- O interstitial at the asymmetric 77° (9 -5 -4 -3)/(-3 8 -5 -7) grain boundary in hcp Ru, site ranked 98 of 116 from the most stable by a learned potential, 1.09 solute atoms per nm²: PBEsol + Landauer transport (remark: the same calculation in r2SCAN missed its lab check on pure metals' clean boundaries; may depend on the cell's size) change in specific resistance relative to the clean grain boundary 0.116 fΩ m², resistance–area product (RA) 0.822 fΩ m², average reflection probability R for electrons incident from the (9 -5 -4 -3) grain 54.9 %, average reflection probability R for electrons incident from the (-3 8 -5 -7) grain 58.2 %, area-normalized Landauer conductance 0.6879 ×10¹⁵ S/m²
- titanium at a Σ5 coincidence-site-lattice symmetric tilt boundary in fcc Cu, (310) plane and [001] tilt axis, substituting for Cu, 2.47 solute atoms per nm²: PBEsol + Landauer transport (remark: the same calculation in r2SCAN missed its lab check on pure metals' clean boundaries; may not be converged) change in specific resistance relative to the clean grain boundary 0.319 fΩ m², resistance–area product (RA) 0.470 fΩ m², electron reflection coefficient R (mean) 35.0 %, area-normalized Landauer conductance 0.7461 ×10¹⁵ S/m²
- Ru substituting for Al at the Σ3 (112)[1-10] symmetric tilt grain boundary in CsCl-type RuAl, 1.15 solute atoms per nm²: LAK + Landauer transport (remark: the same calculation in r2SCAN missed its lab check on pure metals' clean boundaries; may not be converged) change in specific resistance relative to the clean grain boundary 0.183 fΩ m², resistance–area product (RA) 0.880 fΩ m², electron reflection coefficient R (mean) 54.5 %, area-normalized Landauer conductance 0.6201 ×10¹⁵ S/m²
- Mn_Al substitution at the (101)[010] STGB in θ-CuAl2, 1.08 solute atoms per nm²: LDA + Landauer transport (remark: the same calculation in r2SCAN missed its lab check on pure metals' clean boundaries; a lower structure of the clean boundary exists; what a magnetic solute adds depends strongly on the functional; may not be converged) change in specific resistance relative to the clean grain boundary 0.060 fΩ m², resistance–area product (RA) 0.687 fΩ m², electron reflection coefficient R (mean) 41.4 %, area-normalized Landauer conductance 0.6020 ×10¹⁵ S/m²
- P substituting for Co at the Σ11 (113)[1-10] symmetric tilt grain boundary in fluorite CoSi2, 2.13 solute atoms per nm²: r²SCAN + Landauer transport (remark: this method missed its lab check on pure metals' clean boundaries; may not be converged) change in specific resistance relative to the clean grain boundary 0.1 fΩ m², resistance–area product (RA) 2.08 fΩ m², electron reflection coefficient R (mean) 62.5 %, area-normalized Landauer conductance 0.3002 ×10¹⁵ S/m²
- Al at the Σ3(112)[1-10] symmetric tilt GB in fcc Rh, substituting for Rh, 2.83 solute atoms per nm²: LAK + Landauer transport (remark: the same calculation in r2SCAN missed its lab check on pure metals' clean boundaries; may not be converged) change in specific resistance relative to the clean grain boundary 0.122 fΩ m², resistance–area product (RA) 0.469 fΩ m², electron reflection coefficient R (mean) 52.2 %, area-normalized Landauer conductance 1.113 ×10¹⁵ S/m²
- B on the Si site at the (101) twin boundary in MnP-type NiSi, 0.99 solute atoms per nm²: r²SCAN + Landauer transport (remark: this method missed its lab check on pure metals' clean boundaries; a lower structure may exist; may not be converged) change in specific resistance relative to the clean grain boundary 0.15 fΩ m², resistance–area product (RA) 1.83 fΩ m², electron reflection coefficient R (mean) 53.3 %, area-normalized Landauer conductance 0.2915 ×10¹⁵ S/m²
- Co substituting for Ni at the Σ3 (112)[1-10] symmetric tilt grain boundary in CsCl-type NiAl, 4.98 solute atoms per nm²: LDA + Landauer transport (remark: the same calculation in r2SCAN missed its lab check on pure metals' clean boundaries; the solute hardly binds there; the solute's site lies off the boundary plane; what a magnetic solute adds depends strongly on the functional; the functionals differ on the solute's moment; may not be converged; its magnetic state is unsure) change in specific resistance relative to the clean grain boundary 0.181 fΩ m², resistance–area product (RA) 0.454 fΩ m², electron reflection coefficient R (mean) 32.3 %, area-normalized Landauer conductance 0.7117 ×10¹⁵ S/m²
- B at the Σ3 (112)[1-10] symmetric tilt grain boundary in fcc Ir, interstitial, 2.76 solute atoms per nm²: r²SCAN + Landauer transport (remark: this method missed its lab check on pure metals' clean boundaries; may not be converged) change in specific resistance relative to the clean grain boundary -0.050 fΩ m², resistance–area product (RA) 0.525 fΩ m², electron reflection coefficient R (mean) 51.2 %, area-normalized Landauer conductance 0.9759 ×10¹⁵ S/m²
- Zn substituting for Si at the (011) twin boundary in C54 TiSi2, 0.88 solute atoms per nm², with a the shortest axis and c the longest: PBEsol + Landauer transport (remark: the same calculation in r2SCAN missed its lab check on pure metals' clean boundaries; may not be converged) change in specific resistance relative to the clean grain boundary 0.14 fΩ m², resistance–area product (RA) 0.923 fΩ m², electron reflection coefficient R (mean) 36.1 %, area-normalized Landauer conductance 0.3908 ×10¹⁵ S/m²
- O interstitial at the Σ27 boundary joining (1 -4 1) and (-11 -4 5) planes of two bcc Mo grains, asymmetric, misorientation 35.4°, site ranked 18 of 87 from the most stable by a learned potential, 0.79 solute atoms per nm²: PBEsol + Landauer transport (remark: the same calculation in r2SCAN missed its lab check on pure metals' clean boundaries; the solute changed the boundary's structure) change in specific resistance relative to the clean grain boundary 0.101 fΩ m², resistance–area product (RA) 1.01 fΩ m², average reflection probability R for electrons incident from the (1 -4 1) grain 56.3 %, average reflection probability R for electrons incident from the (-11 -4 5) grain 55.7 %, area-normalized Landauer conductance 0.5545 ×10¹⁵ S/m²
- Mo substituting for Si at the asymmetric 60° grain boundary (-9 3 4)/(-5 -1 20) in C11b MoSi2, lowest arrangement found, 3.32 antisite atoms per nm²: r²SCAN + Landauer transport (remark: this method missed its lab check on pure metals' clean boundaries; includes any change in the boundary's own structure; sensitive to the cell, as the crystal has few channels) change in specific resistance relative to the clean grain boundary 6.6 fΩ m²